Computed values

hydroxylated monoclinic HfO2(-111), with 2.3 terminal OH and 2.3 bridging OH per nm², Hf atom (bonded to 10 C and 2 Cl, and to O of the surface) of intact adsorbed HfCp2Cl2, coverage 0.76 per nm² by HSE06 ΔSCF on r²SCAN+rVV10 geometries (remark: its lab check passed, but had no case like this; less sure for a transition metal in a compound) => Hf 4f7/2 BE shift from the substrate signal 0.25 eV
Ir (iridium) (space group Fm-3m, No. 225), (111) cleavage through a layer of substitutional Re on Ir sites, 1 Re per 4 primitive in-plane unit cells (planar density 3.91 × 10¹⁴ cm⁻²), electrically neutral cell, fracture plane between layers initially 2.22 Å apart by PBEsol on rescaled r²SCAN geometries (remark: not checked against measurements) => change in work of separation per Re solute atom vs. the undoped crystal, without surface relaxation 0.51 eV, ideal cleavage strength (rigid separation, estimated at the opening where the r2SCAN stress peaks) 46.6 GPa, relative shift of the maximum traction from the pure-crystal value, estimated at the opening of maximum traction in r2SCAN 4.2 %
near-interface V_O–H complex for SiO2 on Si0.5Ge0.5(001) pseudomorphically strained to Si, at a depth of 0.3 Å in the Si0.5Ge0.5 from interface 1 by HISS (remark: one site in one model; the same calculation in HSE06 missed its lab check) => (+1/0) charge transition level above the VBM of Si0.5Ge0.5 0.42 eV, (0/-1) charge transition level above the VBM of Si0.5Ge0.5 0.76 eV
the transition state of the gas-phase silylation Rh(hfac)(CO)2 + SiHCl3 → Rh(SiCl3)(CO)2 + Hhfac, singlet path, step 1 of 2; Hhfac: hexafluoroacetylacetone (enol), hfac: hexafluoroacetylacetonate by ωB97X-D3(BJ) => r_Rh–O (bond cleaved in the reaction) 2.04 angstrom, MBO of the Rh–O bond that breaks in the reaction 0.70, r_H–Si (bond cleaved in the reaction) 1.58 angstrom, MBO of the H–Si bond that breaks in the reaction 0.61, Rh-Si internuclear distance for the bond formed in going from reactants to products 2.54 angstrom, Rh-Si MBO (bond formed on reaction) 0.51
h-boron nitride (space group P63/mmc, No. 194), Vac_{B}-O_{N} associate, at the measured lattice, charge 0, spin 1, about C2v symmetry, nucleus: N with 2 B at 1.40 Å, with the most spin, mean of 2 alike by HSE06 => ¹⁴N Fermi contact hyperfine constant 38.0 MHz, nitrogen-14 anisotropic hyperfine parameter (A∥ − a)/2 20.6 MHz, ¹⁴N NQCC 4.48 MHz, nuclear quadrupole coupling asymmetry η 0.25, atomic spin population (Voronoi partitioning) 0.849 electrons, s-projected spin magnetization within the atom's PAW sphere 0.038 electrons
bare C54-TiSi2(001), surface Si atom (bonded to 2 Si and 4 Ti, and to C of the adsorbate; 0.1 Å below the adsorbate-free surface's top heavy atom) beside intact adsorbed CF, coverage 0.64 per nm² by r²SCAN on r²SCAN+rVV10 geometries (remark: the thin slab distorts; the surface is metastable, as it has a lower form; at best metastable, as a reacted form is lower) => ground-state partial charge on Si from Bader analysis 0.24 e, Si Bader charge (core-hole state, incl. hole charge) -0.48 e
GaN (gallium mononitride), N_{i}-Ge_{Ga} associate, charge +1, spin 1/2, about C1 symmetry, nucleus: Ge with 4 N at 1.80 to 1.88 Å, part of the defect, 2.66 Å from the atom with the most spin by HSE06 (remark: the isotropic part lacks core polarization) => isotropic ⁷³Ge hyperfine constant -22.0 MHz, ⁷³Ge dipolar hyperfine constant T (A∥ = a_iso + 2T) -2.66 MHz
a-SiO_x with x = 1.5 (simulation cell: Si44O66), reaction Si-O + H2 → Si-H + H-O of one molecule with one Si-O bond, single bond of length 1.66 Å chosen for a low saddle-point energy, nearest neighbours 2 O and 2 Si for the attacked Si and 2 Si for the leaving O, angle at the latter 147° by r²SCAN on r²SCAN+rVV10 geometries (remark: barely checked against measurements; the glass is a bond-switching model; probably about 0.2 eV too low, to judge by coupled cluster on molecules) => relative TS energy ΔETS (w.r.t. the gas-phase reactant and guest-free glass) 1.91 eV, reaction barrier measured from the molecule's most stable state beside the bond 1.96 eV
unpassivated Al(111) surface, reaction Et* + H* → C2H6 (ligand's removal by adsorbed hydrogen; following C2H6 → Et* + H*), surface supercell of 1.10 nm² by transition-state theory on r²SCAN+rVV10 (remark: not checked against measurements) => log k (base 10, s⁻¹), 100 °C 1.6, log k (base 10, s⁻¹), 200 °C 4.1, log k (base 10, s⁻¹), 300 °C 5.7, log k (base 10, s⁻¹), 400 °C 6.9
elementary step SiH3CH3* → SiH2CH3* + H* on the EtCp-precovered (3.4 per nm²) Si-terminated CoSi2(111) surface, A = 1.49 nm² by harmonic transition-state theory on optB88-vdW//rev-vdW-DF2 (remark: the same calculation in rev-vdW-DF2 missed its lab check on clean surfaces' barriers; the layer has a lower arrangement that the search missed; the barrier may be too high, as the path starts above the reactants' lowest state) => log10 of the forward rate coefficient in s⁻¹ at 200 °C -3.1, log10 of the forward rate coefficient in s⁻¹ at 300 °C -0.6, log10 of the forward rate coefficient in s⁻¹ at 400 °C 1.1, log10 of the reactive sticking coefficient at 300 °C, neglecting site blocking by the layer -12.0
amorphous indium-zinc oxide (1:2 In:Zn), Zn atom (with a share of the trapped electrons; neighbours O at 1.92, 1.98 and 2.34 Å; nearest metal Zn at 2.51 Å; 1.62 Å from the defect) at an O vacancy (charge 0; the missing O was bonded to 2 In and 2 Zn; nearest metals Zn at 1.5 Å, Zn at 1.6 Å, In at 2.3 Å, In at 2.6 Å and Zn at 2.9 Å) by HSE06 on r²SCAN geometries (remark: such values missed their lab check; a learned potential made the glass) => ⁶⁷Zn NQCC (C_Q) 33.5 MHz, asymmetry parameter of the nuclear quadrupole interaction 0.38
GaAs (gallium monoarsenide), N_{i} center, in the lowest-lying minimum on its diffusion path by r2SCAN (remark: this method missed its lab check) => relaxation volume ΔV_rel of the -1 charge state, Fermi energy at the valence band edge 11.0 Å^3, charge-state -1 relaxation volume, Fermi level pinned to the conduction band edge -6.8 Å^3
amorphous gallium-zinc oxide (2:1 Ga:Zn), Ga atom (neighbours O at 1.89, 1.91, 1.94 and 2.01 Å; H at 1.64 Å; nearest metal Zn at 2.91 Å; 1.64 Å from the defect) at an O vacancy holding one H (charge -1; as H on metal; the missing O was bonded to 3 Ga; nearest metals Ga at 1.5 Å, Ga at 2.0 Å, Zn at 2.7 Å, Ga at 2.8 Å and Zn at 3.4 Å) by r2SCAN (remark: not checked against measurements; a learned potential made the glass; metals trap two of the electrons; without the cell's charged background, about 0.2 eV higher per unit of positive charge; with the core hole its sign may differ) => initial-state Ga 1s binding energy relative to the average for gallium in the defect-free film -0.10 eV, initial-state Ga 1s core-level binding energy shift relative to the same atom in the defect-free structure 0.09 eV
rutile titanium(IV) oxide, Ru_{Ti} center, charge 0, S = 1, approximately D2h symmetry by HSE06 => total spin-up minus spin-down population of the O atoms 0.45 electrons, total spin-up minus spin-down population of the Ru atoms 1.51 electrons, total spin-up minus spin-down population of the Ti atoms 0.03 electrons
reaction Al(CH3CH(CH2)CH3)(iPr-amd)* → Al(iPr-amd)* + CH3CH(CH2)CH3* on Al-terminated NiAl(100), iPr-amd: N,N'-diisopropylacetamidinate by harmonic transition-state theory on optB88-vdW//rev-vdW-DF2 (remark: the same calculation in rev-vdW-DF2 missed its lab check on barriers) => log10 of the forward rate coefficient in s⁻¹ at 200 °C -2.4, log10 of the forward rate coefficient in s⁻¹ at 300 °C 0.3, log10 of the forward rate coefficient in s⁻¹ at 400 °C 2.2, common logarithm of the rate constant of the back reaction in s⁻¹ per site, at 300 °C and unit coverages -0.7
amorphous gallium-zinc oxide (5:1 Ga:Zn), Ga atom (bonded to 4 O at 1.78 to 1.89 Å), sample 5, generated by quenching, no defect introduced by LAK on r²SCAN geometries (remark: such values missed their lab check; a learned potential made the glass) => ⁷¹Ga quadrupole coupling C_Q (eQV_zz/h) -22.4 MHz
NbN (niobium(III) nitride) (space group P-6m2, No. 187), Rh_{i} center by r2SCAN (remark: not checked against measurements) => Rh defect formation energy (reference: elemental bulk Rh) 10.00 eV
clean Si(001)-2×1, band of the symmetric Si-C stretch of C bonded to four Si (mixed with the motion of the slab's own bonds; skeletal bend at C bonded to four Si; one mode per cell) at the reacting site after the step SiH2Cl2(g) → SiHCl2* + H* (at the two atoms of one dimer (bare Si and bare C)), 2.4 nm² cell by r²SCAN+rVV10 (remark: the product may have lower forms) => ⟨d⟩ of the stretching bonds 1.968 angstrom, bond-parallel Cartesian force constant k∥ between the two bonded atoms 6.9 eV/Å², proportion of the band due to the named motion 27 %
β-Si3N4(0001) surface with 6.0 NH2/nm² and 6.0 NH/nm², reaction N-H* + SiH3Me → N-SiH2Me* + H2 (first ligand exchange), simulation cell of area 1.50 nm² by transition-state theory on RPBE//r²SCAN+rVV10 (remark: r2SCAN+rVV10 missed its lab check on barriers) => lg(r/s⁻¹) per vacant site for reaction from the gas phase at 100 °C and 1 Torr -22.2, lg(r/s⁻¹) per vacant site for reaction from the gas phase at 200 °C and 1 Torr -17.1, lg(r/s⁻¹) per vacant site for reaction from the gas phase at 300 °C and 1 Torr -13.8, lg(r/s⁻¹) per vacant site for reaction from the gas phase at 400 °C and 1 Torr -11.4
interstitial H near the interface of SiO2 on relaxed Si0.25Ge0.75(001), Si0.25Ge0.75 side of interface 1 at 8.7 Å, 1 Ge + 1 Si bonded (q = +1) and 1 Si bonded (q = -1) by HSE06 (remark: one site in one model; a metastable level; its depth differs with its charge; this method missed its lab check) => 0/-1 trap level above the valence band edge of amorphous SiO2 4.58 eV, Ec − E(0/-1), amorphous SiO2 2.89 eV
uncovered (110) face of molybdenum, surface Mo atom (bonded to H and 10 Mo, and to Si of the adsorbate; level with the adsorbate-free surface's top heavy atom; one of 2 alike) beside intact adsorbed SiH2(NMe2)2, adsorbate coverage of 0.89 per nm² by RPBE ΔSCF on r²SCAN+rVV10 geometries (remark: its lab check passed, but had no case like this) => Mo 3d5/2 core-level binding energy (CLBE, Fermi-level reference, aligned to one measured peak) 227.62 eV, Mo 3d5/2 BE shift from the substrate signal -0.27 eV
cubic diindium trioxide, C_{i} center, defect charge +4, carrier-phonon scattering not included by r²SCAN + T-matrix and Boltzmann transport (remark: this method missed its lab check on dopants that give free carriers; the defect's scattering is probably a little low; rough, as it's largely extrapolated to long waves) => lattice part of the thermal conductivity at room temperature with 1 × 10²¹ defects per cm³ 4.25 W/m·K
the gas-phase protolysis SnClI + HI → SnI2 + HCl by PBE0-D3(BJ)//ωB97X-D3(BJ) (remark: the same calculation in ωB97M-V missed its lab check on activation energies; the saddle lies below the separated products) => activation enthalpy at 298 K relative to the separated reactants on the singlet surface -27.4 kJ mol⁻¹
HfZrO4 (space group Pc), F on O's site next to La on Zr's site, polar orthorhombic phase, Hf and Zr in alternate (001) planes, charge -1, spin 1/2, on the O site with 1 Hf and 2 Zr at a mean 2.11 Å, about C1 symmetry, nucleus: F with 1 Zr at 2.17 Å, 1 Hf at 2.18 Å and 1 La at 2.45 Å, part of the defect, 2.17 Å from the atom with the most spin by PBEsol on HSE06 geometries (remark: this charge is never the stable one; in a test radical the isotropic part was over 25% off the all-electron value) => isotropic part of the fluorine-19 hyperfine coupling -6.03 MHz, ¹⁹F dipolar hyperfine coupling T (A∥ = A_iso + 2T) 9.03 MHz
oxygen interstitial close to the amorphous HfO2/amorphous InGaZnO4 interface, 0.7 Å into amorphous InGaZnO4 from interface 1, bonded to 1 In + 1 O at charge +1 and to 1 Ga + 1 In + 1 Zn at charge -2 by r2SCAN (remark: one site in one model; the glass itself may hold the carrier; the same calculation in HSE06 missed its lab check) => +1/0 trap level above the valence band edge of amorphous InGaZnO4 0.56 eV
Ru(10-10) whose terrace holds 6.5 Cl atoms per nm², etch step *RuO2Cl + *Cl → RuO2Cl2(g) (the Ru is an adatom, and takes Cl from the terrace), cell area 0.92 nm² by r²SCAN+rVV10 (remark: r2SCAN+rVV10's magnetism here may be an artefact; the saddle may be that of another motion) => ZPE correction to the activation energy -0.02 eV
Cr-doped antipolar orthorhombic Pbca Hf0.5Zr0.5O2 with 18.8% Cr on the cation sites and 4.69% charge-compensating O vacancies on the O sites, fully relaxed, single Hf13Zr13Cr6O61 SQS by r²SCAN+rVV10 => average Bader charge per Cr atom 1.86 e, average Bader charge per Hf atom 2.72 e, average Bader charge per Zr atom 2.68 e, average Bader charge per O atom -1.33 e
intermediate in the gas-phase ligand-exchange reaction Mo(CH2CHCH2)4 + AlH3 → MoH(CH2CHCH2)3 + AlH2(CH2CHCH2), spin singlet, original and newly formed bonds coexisting by ωB97X-D3(BJ) => r_Mo–C (bond cleaved in the reaction) 2.56 angstrom, MBO of the Mo–C bond that breaks in the reaction 0.70, r_Al–H (bond cleaved in the reaction) 1.66 angstrom, MBO of the Al–H bond that breaks in the reaction 0.38, Mo-H internuclear distance for the bond formed in going from reactants to products 1.74 angstrom, Mo-H MBO (bond formed on reaction) 0.51
α-quartz silicon(IV) oxide (space group P3221, No. 154), H_{i}-S_{O} associate, charge 0, spin 1/2, about C1 symmetry, nucleus: S with 2 Si at 2.08 to 2.09 Å and 1 H at 2.21 Å, part of the defect, 2.21 Å from the atom with the most spin by PBEsol on HSE06 geometries (remark: this charge is never the stable one) => atomic spin population (Voronoi partitioning) 0.167 electrons
single-layer MoS2 nanosheet, one impact of a neutral 50 eV Ar atom, incident axis tilted 75° from the surface normal, two top-layer S atoms 1.18 and 0.63 Å off axis, slab T = 0 K, depth from the top host atom (+ below, − above) by r²SCAN molecular dynamics (remark: one trajectory, not a mean) => E_kin,proj(t = 0.8 fs) 50.02 eV, E_kin,proj(t = 5 fs) 50.00 eV, E_kin,proj(t = 9.2 fs) 49.99 eV, E_kin,proj(t = 13.4 fs) 49.99 eV, E_kin,proj(t = 17.6 fs) 49.99 eV, E_kin,proj(t = 21.8 fs) 49.89 eV
4H-carborundum, vanadium-for-silicon substitution paired with antisite carbon on the silicon sublattice, 4H phase, net charge -1, total spin 1, both on silicon k sites, approximate point group C1 by HSE06 => total spin-up minus spin-down population of the C atoms 0.02 electrons, total spin-up minus spin-down population of the Si atoms 0.11 electrons, total spin-up minus spin-down population of the V atoms 1.87 electrons
non-crystalline Y2O3, one H2 molecule, at one cell's bottleneck, in a ring of 4 Y and 4 O atoms, centred 1.95 Å from the nearest atom of the undisturbed glass, closest contact H to O 1.77 Å, at the transition state by r²SCAN+rVV10 (remark: a learned potential made the glass; for the intact gas, which may also react with the glass) => overall charge on the molecule by Bader partitioning -0.06 e, intramolecular bond distance 0.762 angstrom, max. glass-atom displacement 0.20 angstrom, glass strain energy 0.16 eV